According to r²SCAN+rVV10, a nickel-for-palladium substitution (Ni_{Pd}) (site 1 of 2) in tetragonal InAu12Pd3 in P4/mmm (1 in 6) has a density of states within about 0.4 eV of the Fermi level of 0.379 states/eV per atom.
According to DFT-HSE06, a neutral chromium vacancy (V_{Cr}) in cubic CrNaCs2F6 in Fm-3m (40-atom cell) has a theoretical gap between filled and empty levels of 1.704 eV, a net spin moment of the cell of 6 μB and a largest spin moment on one atom of 1.767 μB.
At the PBEsol+U level, monoclinic VTi2HfO8 in Cm shows a largest spin moment on one atom of 1.017 μB.
At the MACE-MPA-0 (machine-learned potential) level, Eu2Ir3Pt in R-3m shows a formation energy of -0.6 eV per atom.
At the BEEF-vdW level, the (101) surface of Mg4SnSb in P4/mmm (3.9 Å film) shows a density of states within about 0.2 eV of the Fermi level of 0.450 states/eV per atom.
According to DFT-r2SCAN, rhombohedral ZrMgO3 in R3c has an onset of strong absorption (10 per μm) of 5.491 eV, a reflectance at 589 nm of 11.79 %, a refractive index at 589 nm of 2.046, an extinction coefficient at 589 nm of 0.000, a refractive index at 193 nm of 2.827 and an extinction coefficient at 193 nm of 1.107.
According to r²SCAN+rVV10, a platinum-for-gallium substitution (Pt_{Ga}) in corundum-type Ga2O3 (1 in 16) has a net spin moment of the cell of 1 μB and a largest spin moment on one atom of 0.611 μB.
At the DFT-PBEsol level, a neutral barium vacancy (V_{Ba}) (19-fold site) in orthorhombic Al4AuPdBa2 in Amm2 (32-atom cell) shows a density of states within about 0.4 eV of the Fermi level of 0.512 states/eV per atom.
At the DFT (LDA) level, tetragonal HgZn2CdSe4 in I-4 shows a volume of 25 Å³ per atom.
At the rev-vdW-DF2 level, a neutral nitrogen vacancy (V_{N}) (next to 2 Ti and 4 Zr) in monoclinic Ti2Zr3Hf3N8 in Cm (48-atom cell) shows a density of states within about 0.4 eV of the Fermi level of 0.375 states/eV per atom.
According to DFT-HSE06, KTlAu2Te2 in P-3m1 has a theoretical band gap of 0.0 eV.
At the DFT-r2SCAN level, tetragonal InRh2Zr2 in P4/mbm shows a density of states within about 0.4 eV of the Fermi level of 0.624 states/eV per atom.